Simulation summary

[PBEsol] cubic ScCo2Al [Fm-3m]: crystallographic density Dx = 6.165 g/cc, mean NN distance = 2.551 angstrom, cell length a = 5.892 angstrom, ⟨dNN⟩ (Al site, 8-fold coordination) = 2.551 angstrom; vs experimental value: a = 5.96 Å (L2_1)
[r2SCAN] CuScCl4 [I-4]: crystallographic density Dx = 2.589 g/cc, mean NN distance = 2.314 angstrom, lattice parameter c = 10.57 angstrom, ⟨dNN⟩ (Sc site, 4-fold coordination) = 2.359 angstrom
[r2SCAN] hexagonal AlNiP [P6_3/mmc]: crystallographic density Dx = 4.774 g/cc, mean NN distance = 2.328 angstrom, cell length a = 3.674 angstrom, lattice parameter c = 6.939 angstrom, ⟨dNN⟩ (Al site, 12-fold coordination) = 2.740 angstrom
[r2SCAN] orthorhombic TaVN2 [Cmc2_1]: crystallographic density Dx = 11.10 g/cc, mean NN distance = 2.130 angstrom, cell length a = 5.525 angstrom, lattice constant b = 5.694 angstrom, lattice parameter c = 4.944 angstrom, ⟨dNN⟩ (V site, 6-fold coordination) = 2.146 angstrom
[r2SCAN] orthorhombic PbCdTe2 [Pmc2_1]: crystallographic density Dx = 5.938 g/cc, mean NN distance = 2.893 angstrom, cell length a = 4.621 angstrom, lattice constant b = 9.712 angstrom, lattice parameter c = 7.163 angstrom, ⟨dNN⟩ (Pb site, 4-fold coordination) = 3.187 angstrom
[r2SCAN+D3(BJ)] HfTe2 [R-3m]: crystallographic density Dx = 7.568 g/cc, mean NN distance = 2.882 angstrom, cell length a = 3.973 angstrom, lattice parameter c = 20.88 angstrom, ⟨dNN⟩ (Hf site, 6-fold coordination) = 2.882 angstrom
[r2SCAN] tetragonal ScTi2Al4 [I4/mmm]: crystallographic density Dx = 3.382 g/cc, mean NN distance = 2.704 angstrom, cell length a = 6.727 angstrom, lattice parameter c = 5.395 angstrom, ⟨dNN⟩ (Sc site, 4-fold coordination) = 2.871 angstrom
[r2SCAN] trigonal potassium sodium hexafluorosilicate [P312]: crystallographic density Dx = 2.500 g/cc, mean NN distance = 1.868 angstrom, cell length a = 5.449 angstrom, lattice parameter c = 5.274 angstrom, ⟨dNN⟩ (Si site, 6-fold coordination) = 1.698 angstrom